Calculated properties

DFT (r2SCAN) gives a (01-18) slab of Hf3Ru4In in #166 a specific surface energy of 2.38 J/m^2. DFT (r2SCAN) predicts that a (1 0 1) slab of ordered Hf0.875Zr0.125O2 in #2 has a specific surface energy of 1.50 J/m^2. DFT (PBEsol) predicts that a (1 1 0) slab of ScZr2Sb in #131 has a specific surface energy of 1.51 J/m^2. DFT (r2SCAN) predicts that the (101) surface of NaBa4Ga2B8O18Br3 in P42nm has a specific surface energy of 0.85 J/m^2. DFT (r2SCAN) predicts that a (1 1 -1) slab of Mn2Al2Sb in #12 has a specific surface energy of 0.56 J/m^2. DFT (r2SCAN) gives a (2 1 0) slab of perovskite LaPdO3 a specific surface energy of 1.09 J/m^2. r2SCAN+rVV10 gives a (0 0 1) slab of FeIn3Al8Sb12 in #1 a specific surface energy of 0.77 J/m^2. DFT (r2SCAN) predicts that a (10-11) slab of Y2Co17 in #166 (alternative termination) has a specific surface energy of 2.03 J/m^2. DFT (r2SCAN) predicts that a (3 1 0) slab of Ti2FeRu4RhB2 in #127 has a specific surface energy of 2.69 J/m^2. DFT (r2SCAN) gives a (0 1 0) slab of Sr2SiTe2Se2 in #11 a specific surface energy of 0.30 J/m^2. DFT (r2SCAN) gives the (100) surface of beta-Ti3Au in Pm-3n a specific surface energy of 2.12 J/m^2. DFT (r2SCAN) predicts that the (10-13) surface of Zr2Ni3Si in P63/mmc (no spin) has a specific surface energy of 2.17 J/m^2. DFT (r2SCAN) predicts that the (010) surface of AgCdGaTe3 in Cm has a specific surface energy of 0.24 J/m^2. DFT (r2SCAN) predicts that a (2 1 0) slab of SrGa2As2 in #10 has a specific surface energy of 0.48 J/m^2. DFT (r2SCAN) predicts that a (1 0 1) slab of Ca2Ga2Se2S3 in #1 has a specific surface energy of 0.32 J/m^2. r2SCAN+rVV10 gives a (0 0 1) slab of GaGe2Bi in #122 a specific surface energy of 0.72 J/m^2. r2SCAN+rVV10 predicts that a (1 1 0) slab of AgSn2Sb3 in #9 has a specific surface energy of 0.56 J/m^2. r2SCAN+rVV10 predicts that a (0001) slab of LaBi3Te6 in #160 has a specific surface energy of 0.16 J/m^2. DFT (r2SCAN) gives a (2 2 1) slab of L12 MnNi3 in #221 a specific surface energy of 2.42 J/m^2. DFT (r2SCAN) predicts that the (11-22) surface of YPt2B in P6222 has a specific surface energy of 1.81 J/m^2. DFT (r2SCAN) gives a (0 0 1) slab of Ta5Pd2 in #139 a specific surface energy of 1.78 J/m^2. DFT (r2SCAN) gives the (010) surface of SrMg4Ag in Cmcm a specific surface energy of 0.62 J/m^2. DFT (PBEsol) predicts that a (0 1 0) slab of Y2Ir5B4 in #69 has a specific surface energy of 2.11 J/m^2. DFT (r2SCAN) predicts that a (11-26) slab of CaPb(BO3)2 in #148 has a specific surface energy of 0.87 J/m^2. DFT (r2SCAN) predicts that a (1 1 6) slab of ErCu2Ge2 in #139 has a specific surface energy of 1.22 J/m^2. DFT (r2SCAN) predicts that a (1 0 0) slab of Na15Ge4 in #220 has a specific surface energy of 0.38 J/m^2. r2SCAN+rVV10 predicts that a (10-17) slab of RbYO2 in #166 has a specific surface energy of 0.81 J/m^2. DFT (r2SCAN) gives a (1 1 -1) slab of Bi7CoAl8(BO3)16 in #5 (remark: may be polar) a specific surface energy of 0.95 J/m^2. r2SCAN+rVV10 gives the (0001) surface of Pd2InSe3 in P-3m1 a specific surface energy of 0.45 J/m^2. DFT (r2SCAN) predicts that a (11-20) slab of Ba7SrPt8Te8O48 in #149 has a specific surface energy of 1.67 J/m^2. r2SCAN+D4 predicts that a (4 0 -1) slab of NbIrMoS7 in #12 has a specific surface energy of 0.29 J/m^2. DFT (r2SCAN) predicts that a (0001) slab of MgSb2O6 in #162 (remark: may be polar) has a specific surface energy of 2.01 J/m^2.